{"compound": "Sn5GeSi10", "space_group": "P2", "system": "Ga_Sn (site 2 of 4), 1 in 10", "method": "PBEsol", "energy of substitution [eV]": 0.01}
{"compound": "δ-WN", "space_group": "P-6m2", "system": "C substituting for N, 1 in 18", "method": "r2SCAN", "remark": "doubtful: it includes the strain energy of another functional's geometry", "energy of substitution [eV]": -0.56}
{"compound": "ZnGeCSe", "space_group": "R3m", "system": "Cl substituting for Se, 1 in 7", "method": "PBE+D3", "remark": "doubtful: it includes the strain energy of another functional's geometry", "energy of substitution [eV]": -0.36}
{"compound": "RuCoNi2Si8", "space_group": "P4/mmm", "system": "Au substituting for Ni, 1 in 4", "method": "PET-OMat-S (machine-learned potential)", "energy of substitution [eV]": 1.61}
{"compound": "GaInN2", "space_group": "P3m1", "system": "Si_In, 1 in 9", "method": "MACE-MPA-0 (machine-learned potential)", "energy of substitution [eV]": -2.81}
{"compound": "In3Ga2P4As", "space_group": "Cm", "system": "Si_P (site 2 of 4), 1 in 12", "method": "PW91", "remark": "doubtful: it includes the strain energy of another functional's geometry", "energy of substitution [eV]": 1.37}
{"compound": "SnGe6Si", "space_group": "P3m1", "system": "Sb substituting for Sn, 1 in 4", "method": "PBEsol", "energy of substitution [eV]": 0.44}
{"compound": "WMo", "space_group": "Pmm2", "system": "Zr_W (site 3 of 4), 1 in 16", "method": "SevenNet-0 (machine-learned potential)", "energy of substitution [eV]": 0.17}
{"compound": "zinc blende AlN", "system": "P_N, 1 in 27", "method": "SevenNet-0+D3(BJ) (machine-learned potential)", "energy of substitution [eV]": 4.50}
{"compound": "hexagonal La2O3", "space_group": "P-3m1", "system": "Y_La, 1 in 12", "method": "PET-OMat-S (machine-learned potential)", "energy of substitution [eV]": -0.05}
{"compound": "Si4Ge3Sn", "space_group": "R3m", "system": "Mg substituting for Sn, 1 in 4", "method": "r2SCAN", "remark": "doubtful: it includes the strain energy of another functional's geometry", "energy of substitution [eV]": 0.79}
{"compound": "vacancy-ordered double perovskite Rb2PtCl6", "system": "Ba_Rb, 1 in 8", "method": "PET-OMat-S (machine-learned potential)", "energy of substitution [eV]": -2.61}
{"compound": "TaWSi4", "space_group": "Cmmm", "system": "Nb_Ta, 1 in 6", "method": "r2SCAN", "remark": "doubtful: it includes the strain energy of another functional's geometry", "energy of substitution [eV]": -0.20}
{"compound": "SrAlSi", "space_group": "P-6m2", "system": "Sb_Si, 1 in 8", "method": "PBE", "energy of substitution [eV]": 0.16}
{"compound": "WC-type NbN", "space_group": "P-6m2", "system": "P substituting for N, under -0.5% of biaxial strain in the (0001) plane, 1 in 27", "method": "PW91", "remark": "doubtful: it includes the strain energy of another functional's geometry", "energy of substitution [eV]": 3.46}
{"compound": "Na2LiF3", "space_group": "P-3m1", "system": "Mg_Li, 1 in 4", "method": "PBE", "energy of substitution [eV]": 1.88}
{"compound": "MgAl2", "space_group": "I4_1/amd", "system": "Si_Al, under +1.5% of biaxial strain in the (001) plane, 1 in 16", "method": "PBE", "remark": "doubtful: it includes the strain energy of another functional's geometry", "energy of substitution [eV]": 0.18}
{"compound": "MoSnSi", "space_group": "P3212", "system": "In substituting for Sn, 1 in 9", "method": "RPBE", "remark": "doubtful: it includes the strain energy of another functional's geometry", "energy of substitution [eV]": 0.05}
{"compound": "ZrTiH2", "space_group": "Pmmm", "system": "Hf substituting for Ti, 1 in 8", "method": "PBEsol", "energy of substitution [eV]": -0.08}
{"compound": "GaS", "space_group": "R-3m", "system": "Ge_Ga, under +2.4% of biaxial strain in the (0001) plane, 1 in 14", "method": "PBE+D3(BJ)", "energy of substitution [eV]": 1.79}
{"compound": "WMoSTe3", "space_group": "P3m1", "system": "Bi_Mo, 1 in 4", "method": "PBE", "remark": "doubtful: it includes the strain energy of another functional's geometry", "energy of substitution [eV]": 3.46}
{"compound": "BaFe2TiO6", "space_group": "R3", "system": "Sb_Ti, 1 in 4", "method": "PBE", "energy of substitution [eV]": 4.99}
{"compound": "OsO2", "space_group": "P4_2/mnm", "system": "H_O, 1 in 16", "method": "PBEsol", "energy of substitution [eV]": 3.19}
{"compound": "Mo2SSe2Te", "space_group": "P3m1", "system": "Sb substituting for Te, 1 in 4", "method": "PBE+D3(BJ)", "energy of substitution [eV]": 0.87}